Computed values

compound; space group; functional; remark; enthalpy of formation [eV/atom]
tetragonal Fe₂MoPt; No. 119; DFT (PBEsol); doubtful; -0.11